Compound, Space group, Method, Result
TaCuAl2, I4/mmm, PBE, lattice constant a 3.814 Å; lattice constant c 8.600 Å; density 7.923 g/cm³; mean distance to the nearest neighbour 2.697 Å; shortest distance from Cu to its first shell of neighbours 2.697 Å; longest distance from Cu to its first shell of neighbours 2.874 Å
monoclinic InN8ScY6, C2/m, PBEsol, lattice constant a 22.05 Å; lattice constant b 3.391 Å; lattice constant c 5.884 Å; density 6.103 g/cm³; mean distance to the nearest neighbour 2.367 Å; β of the conventional cell 95.39 °